Calculated properties

tantalum hemicarbide (P-3m1), Al interstitial migration; optB86b-vdW on r2SCAN geometries (remark: not checked against measurements); migration barrier within the (001) plane: 3.52 eV; upper bound on the 3D migration barrier: 4.19 eV; E_sol of Al at the highest saddle point (μ_Al = E_bulk): 8.69 eV
the reaction SiCH3* → CH3* + Si* on Si-terminated MnP-type RhSi(011) (axes b < a < c); RPBE//rev-vdW-DF2; ETS − EIS, with the adsorbed reactant as initial state: 1.13 eV
dissociation of adsorbed Hf(NH2)Cl3 into adsorbed Hf(NH2)Cl2 and Cl on the Hf/N-terminated HfN(100) surface; harmonic transition-state theory on r2SCAN+rVV10//rev-vdW-DF2 (remark: the same calculation in rev-vdW-DF2 missed its lab check on barriers; the program warned about an electronic state); lg(k_fwd/s⁻¹) at 200 °C: 1.1; lg(k_fwd/s⁻¹) at 300 °C: 3.2; lg(k_fwd/s⁻¹) at 400 °C: 4.7; log₁₀(k_−1/s⁻¹), reverse step, per site with θ = 1 for each reacting adsorbate, T = 300 °C: 8.4
F in place of one Si atom 4.9 Å below the Ni/Si-terminated NiSi(111) surface, axes b < a < c; r2SCAN+rVV10 on rescaled rev-vdW-DF2 geometries (remark: the same calculation in rev-vdW-DF2 missed its lab check on pure metals); ΔE for host + HF(g) → host with F replacing one Si + ½ H2(g) + Si(s): 2.66 eV
amorphous indium gallium zinc oxide with an atomic ratio of In:Ga:Zn = 10:1:1, O atom (neighbours In at 2.07 Å (which has 5 O), In at 2.10 Å (6 O), In at 2.13 Å (6 O); 2.88 Å from the defect) at an O vacancy (charge 0; the missing O was bonded to 3 In; nearest metals In at 1.9 Å, In at 2.0 Å, In at 2.3 Å, In at 3.5 Å and In at 3.8 Å), 1 eV broadening, energy scale calibrated to ZnO's measured peak; r2SCAN with half a core hole (remark: such values missed their lab check; a learned potential made the glass; it may ionize in a larger cell); O K-edge onset energy (σ = 0.25 Mb): 530.51 eV; O K-edge XAS intensity-weighted average energy (IWAE, 528–548 eV): 538.12 eV; oxygen K-edge absorption peak energy (1st of 2 peaks): 534.0 eV; energy position of oxygen K-edge XANES peak 2 of 2: 539.4 eV
fluorinated monoclinic HfO2(-111), with 18.3 F per nm², ligand transfer F* + Ga(CH3)3 → CH3* + GaF(CH3)2, which hands CH3 to a top Hf atom (originally bonded to 5 F and 3 O), 1.31 nm² cell; r2SCAN+rVV10 (remark: not checked against measurements; the starting site has a lower form; the surface is metastable, as it has a lower form); E_ads before reaction (negative = bound): -0.58 eV; reaction energy at infinite separation of both reactants and products: 1.00 eV; energy of the adsorbed product state with respect to the separated reactants: 0.00 eV; ΔE_des of the gaseous product: 1.00 eV
amorphous SiO2 with 4.1 OH per nm², band of the antisymmetric deformation of CH3 bonded to N (4 modes per cell) at the reacting site after the step O-H* + O-Hf(C5H5)(NMe2)2* → (O)2Hf(C5H5)(NMe2)* + HNMe2 (earlier: HfCp(NMe2)3 binds at O-H and loses NMe2 as HNMe2), 1.5 nm² cell; rev-vdW-DF2 (remark: such values missed their lab check in r2SCAN+rVV10; one small patch, and a learned potential made the glass; the product may have lower forms); harmonic freq. (intensity-weighted avg.): 1445 cm⁻¹
isolated neutral Rb–Sr atom pair, lowest electronic state found; scalar-relativistic r2SCAN; HOMO energy at 3.5 Å: -2.42 eV; HOMO energy at 3.75 Å: -2.42 eV; HOMO energy at 4 Å: -2.44 eV
polar orthorhombic (Pca21) HfO2 with Y on 3.12% of the cation sites and Ta on 3.12% of the cation sites, stress-free, one quasi-random Hf30YTaO64 cell; r2SCAN+rVV10; effective number of nearest neighbors of O: 3.4; d_mean(O), bond length: 2.129 Å
Mo(110), with half a layer of O in threefold hollows (2×1), C atom (bonded to H and 2 N) of intact adsorbed imidazole, coverage 0.89 per nm²; r2SCAN+rVV10 (remark: at best metastable, as a reacted form is lower); d(C–H): 1.08 Å; d(C–N): 1.34 Å; z coordinate relative to the highest non-hydrogen atom of the slab without adsorbate: 1.6 Å
the gas-phase dissociative ionization e⁻ + MoCpH(CO)3 → MoCp(CO)3⁺ + H + 2 e⁻; PBE0-D3(BJ)//ωB97X-D3(BJ) (remark: not checked against measurements); thermochemical reaction threshold ΔE(0 K): 10.13 eV
decomposition CH2OH* → CHOH* + H* over Ni-terminated δ-Ni2Si(100), indexed with b < a < c; harmonic transition-state theory on RPBE//rev-vdW-DF2; lg(k_fwd/s⁻¹) at 200 °C: 9.2; lg(k_fwd/s⁻¹) at 300 °C: 9.9; lg(k_fwd/s⁻¹) at 400 °C: 10.5; log₁₀(k_−1/s⁻¹), reverse step, per site with θ = 1 for each reacting adsorbate, T = 300 °C: 10.6
wurtzite-structure AlN with 16.7% of its cation sites occupied by Gd, (0001) film at -2% biaxial strain, one quasi-random Al40Gd8N48 cell, single domain; PBEsol (remark: not checked against measurements); piezoelectric stress coefficient e33: 1.27 C/m2; piezoelectric stress coefficient e31: -0.77 C/m2; piezoelectric stress coefficient e15: -0.58 C/m2; effective e31 of a clamped film: -1.25 C/m2
Pd5HgAs (P4/mmm), r2SCAN structure; HSE06 + Boltzmann transport with a constant mean free path (remark: not checked against measurements); relative resistivity change in a transverse magnetic field (orbital effect, averaged over three axes, B times mean free path of 100 T nm): 1.9 %; relative resistivity change in a transverse magnetic field (orbital effect, averaged over three axes, B times mean free path of 1000 T nm): 42 %; orbital LMR at B × MFP = 100 T nm (mean of three axes): 0.71 %; orbital LMR at B × MFP = 1000 T nm (mean of three axes): 15 %
dissociation of adsorbed RuO4 into adsorbed RuO3 and O on Si-precovered Ru(0001) (11.8 Si atoms per nm²), 1.02 nm² cell; rev-vdW-DF2 (remark: the layer has a lower arrangement that the search missed; the barrier may be too high, as the path starts above the reactants' lowest state; the saddle has no imaginary mode on a rigid slab; the surface itself rearranges; the layer rearranges into a lower form than its reference); Ru–O distance in the transition state, breaking bond: 2.53 Å; net Bader charge on the adsorbate in the activated complex: -5.15 e; ZPE correction to the forward barrier: -0.03 eV
O2 on wurtzite-type ZnO(10-10) bearing 3.0 singly coordinated OH, 3.0 bridging OH and 3.0 molecular H2O per nm², coverage 0.75 per nm², intact; rev-vdW-DF2//r2SCAN+rVV10 (remark: not checked against measurements); ΔE_ads (negative means binding): -0.12 eV
2H-aluminum nitride, N_i-N_i pair, in its lowest form at each charge; r2SCAN (remark: not checked against measurements); (2+/1+) CTL above the VBM: 1.58 eV; pressure coefficient of ε(+2/+1) − EV: -2 meV/GPa; ∂(E_CBM − ε(+2/+1))/∂P: 44 meV/GPa
hafnium disilicide (Cmcm), exchange of a host Si atom with a neighboring Si vacancy, 2.39 Å jump with fractional vector 0, -0.11, -0.5, from the 4c Si site whose nearest neighbor is Si at 2.39 Å to an equivalent one; PBEsol + a wind-force scattering model (remark: the same calculation in r2SCAN missed its lab check; the calculated sign isn't robust; its sign is often wrong in transition metals); electron-wind coefficient K = Z*_wind ρ for current along the jump (negative for a push along the electron flow): -23 μΩ·cm
diamond cubic Si (Fd-3m), C on Si's site next to Zn on Si's site, charge 0, C3v symmetry, atom: the defect's C, with 3 Si and 1 Zn as neighbours; r2SCAN (remark: a nearby empty level may soften the modes too much; another spin is lower in r2SCAN); Einstein frequency along the stiffest axis (all other atoms fixed): 598 cm⁻¹; second-highest vibrational wavenumber from the single-atom partial Hessian (all other atoms frozen): 592 cm⁻¹; lowest principal Einstein frequency of the atom with the rest of the lattice held fixed: 502 cm⁻¹
one Ga atom on free-standing graphene with a divacancy whose 4 rim atoms are replaced by O, where it lands, in a periodic sheet of 70 atoms; r2SCAN+rVV10; E_vac − EF on the atom's side: 3.50 eV
bare CoSi2(111), ending in a Si-Co-Si trilayer, Si atom (bonded to 2 H and 2 N) of intact adsorbed SiH2(NHtBu)2, coverage 0.91 per nm²; r2SCAN ΔSCF on r2SCAN+rVV10 geometries (remark: its lab check passed, but had no case like this; at best metastable, as a reacted form is lower); Si 2p3/2 core-level binding energy (CLBE, Fermi-level reference, aligned to one measured peak): 101.05 eV; XPS chemical shift of Si 2p3/2 from the substrate component: 1.66 eV; Si 2p3/2 core-level shift excluding final-state screening, relative to the same line of the substrate: 0.23 eV; Si 2p3/2 XPS shift due to final-state effects, measured from the substrate's own peak: 1.43 eV
otherwise H-terminated Ge(110), reaction NH3(g) → NH2* + H* (dissociative adsorption) at two bonded surface atoms (bare Ge and bare Ge), 1.36 nm² cell; transition-state theory on RPBE//r2SCAN+rVV10 (remark: r2SCAN+rVV10 missed its lab check on barriers); log10 of the number of barrier crossings per second per free site from the gas at 1 Torr, 300 °C: -6.4; log10 of the number of barrier crossings per second per free site from the gas at 1 Torr, 400 °C: -5.1; log10 of the number of barrier crossings per second per free site from the gas at 1 Torr, 500 °C: -4.2; common logarithm of the rate constant in s⁻¹ for the adsorbed reactant to cross the barrier at 300 °C: 0.1; common logarithm of the rate constant in s⁻¹ for the adsorbed reactant to cross the barrier at 400 °C: 2.0; common logarithm of the rate constant in s⁻¹ for the adsorbed reactant to cross the barrier at 500 °C: 3.4
4H-silicon carbide (P6_3mc), W_C defect, 4H polytype, hexagonal (h) C site, neutral, W relaxed off the site, like an interstitial beside a vacancy, 1e20 defects/cm³; PBEsol (partly with r2SCAN force constants) + T-matrix and Boltzmann transport (remark: the same calculation in r2SCAN missed its lab check; from a small supercell, whose images affect the defect strongly); average phonon-defect relaxation rate 1/τ at 2 THz, mass mismatch only: 5.2 ns⁻¹; average phonon-defect relaxation rate 1/τ at 3 THz, mass mismatch only: 73 ns⁻¹; average phonon-defect relaxation rate 1/τ at 4 THz, mass mismatch only: 770 ns⁻¹; average phonon-defect relaxation rate 1/τ at 6 THz, mass mismatch only: 110 ns⁻¹; average phonon-defect relaxation rate 1/τ at 8 THz, mass mismatch only: 61 ns⁻¹; average phonon-defect relaxation rate 1/τ at 12 THz, mass mismatch only: 88 ns⁻¹
a-SiC:H with 42 at.% H (modeled as Si40C44H60), one NO molecule, at one cell's lowest site, centred 2.18 Å from the nearest atom of the undisturbed glass, closest contact O to H 1.96 Å; rev-vdW-DF2 on r2SCAN+rVV10 geometries (remark: not checked against measurements; the glass is a bond-switching model; the search can miss sites where the gas takes an electron or reacts); E_sol (vs. free gas, < 0 if bound): 0.03 eV
Sc-for-Al and O-for-N co-substitution pair at the (21-30) 180° domain wall of wurtzite-structure AlN, an IDB* with a kink every 2½ cells, whose step moves those kinks, charge +1, defect at (0.333, 0.667, 0) and (-0.333, 0.333, 0) of the non-polar parent's cell, one defect per 123 Å² of wall; HSE06 on r2SCAN+rVV10 geometries (remark: not checked against measurements; uncorrected for its images' field, which can attract the wall); defect binding energy at the domain wall, where positive values favor binding: 0.211 eV; abs(E_domain 1 − E_domain 2) of the defect: 0.000 eV
reaction Al(Cp)* → Al* + (Cp)* on Al-terminated γ-TiAl(110); rev-vdW-DF2; Al–C distance in the transition state, breaking bond: 3.08 Å; modulus of the imaginary harmonic frequency of the transition structure on a rigid slab: 43 cm⁻¹; net Bader charge on the adsorbate in the activated complex: -0.83 e; ZPE correction to the forward barrier: -0.05 eV
the gas-phase dissociative ionization e⁻ + Te(iPr)F → Te(iPr) + F⁺ + 2 e⁻; PBE0-D3(BJ)//ωB97X-D3(BJ) (remark: not checked against measurements; a structure keeps a stray imaginary mode); thermochemical reaction threshold ΔE(0 K): 20.91 eV
regular In–O linkage near the interface of an amorphous Al2O3 film on a bixbyite In2O3(001) surface, 0.6 Å into the bixbyite In2O3 from interface 2, total charge 0, reaction: In-O + H2O → In-OH + H-O; HSE06 (remark: one path at one site in one model; not checked against measurements); activation energy for the reverse reaction, Ea,r: 0.27 eV
substitutional Zr on the Al site at the 180° domain wall lying in the (11-20) plane of wurtzite AlN, the armchair inversion boundary, charge +1, one defect per 107 Å² of wall, wall moving held flat; r2SCAN+rVV10 (remark: not checked against measurements; uncorrected for its images' field, which can attract the wall); energy barrier for the DW to step through the point defect, easy direction of motion: 1.737 eV; activation energy for the domain wall to step through the defect (harder direction): 1.737 eV; overall energy barrier for the domain wall to pass the defect, easier direction: 2.097 eV; Ea for domain-wall motion past the defect (overall, hard direction): 2.097 eV
amorphous indium gallium zinc oxide with an atomic ratio of In:Ga:Zn = 1:1:4, In atom (bonded to 5 O; 2.80 Å from the defect) at interstitial H (charge -1; as a hydroxyl; nearest metals Zn at 2.5 Å, Zn at 2.6 Å, In at 2.7 Å, In at 2.8 Å and Zn at 2.9 Å); HSE06 on r2SCAN geometries (remark: such values missed their lab check, which had only other elements; a learned potential made the glass; it may ionize in a larger cell; metals trap two of the electrons, and in HSE06 such forms are almost never as stable as charge +1; the sign means little, as η is near 1); ¹¹⁵In quadrupole coupling C_Q (eQV_zz/h): -139 MHz
the reaction Rh(hfac)(CO)2(g) + 8/7 (CH3)3CNH2(g) → Rh(s) + 45/14 C2H2(g) + 8/7 HCN(g) + 4 CO(g) + 6 HF(g), hfac: hexafluoroacetylacetonate; r2SCAN+rVV10//rev-vdW-DF2 (remark: this method missed its lab check, putting depositions too far uphill); ΔE_rxn (electronic): 13.40 eV; thermodynamic driving force as ΔG of reaction at 200 °C, each gas at 1 bar: 3.37 eV; thermodynamic driving force as ΔG of reaction at 300 °C, each gas at 1 bar: 1.49 eV; thermodynamic driving force as ΔG of reaction at 400 °C, each gas at 1 bar: -0.39 eV
model native oxide of Mo: a-MoO3, 4.1 OH nm⁻², reaction O-H* + MoCl5 → O-MoCl4* + HCl (with that O pulled off the surface), 1.46 nm² cell, gas at 10 Pa; transition-state theory on optB88-vdW//r2SCAN+rVV10 (remark: r2SCAN+rVV10 missed its lab check on sticking probabilities; an upper limit; from a constrained structure, not a true saddle; one patch of a glass that a learned potential made; other bonds change too; with estimated vibrations); log10(r_net / s⁻¹) per site at 150 °C, competing reactions neglected: 3.3; log10(r_net / s⁻¹) per site at 250 °C, competing reactions neglected: 2.8; log10(r_net / s⁻¹) per site at 350 °C, competing reactions neglected: 2.3; log10(r_net / s⁻¹) per site at 450 °C, competing reactions neglected: 1.9